| Crystal | Space group | System | Theory | Theoretical direct gap Eg,dir [eV] |
|---|---|---|---|---|
| calcium dihydride | No. 136 | - | PBEsol+D3 | 2.508 |
| CdTiN2 | R-3m | on the lattice of CdHfN2 | WC | 0.971 |
| ordered SrS0.5Te0.5 | No. 123 | - | HSE06 | 2.749 |
| Ba2PSbO6 | No. 225 | - | LDA | 2.908 |
| Sr2GeO4 | Ama2 | -1% biaxial strain in the (010) plane | PBEsol | 3.215 |
| Ag3TiF7 | No. 160 | -2% uniaxial strain along [11-20] | HSE06 | 3.438 |
| CsLaHgBr6 | No. 149 | at 1 GPa | r2SCAN | 2.506 |
| LiSr4B3N6 | Im-3m | - | r2SCAN | 3.481 |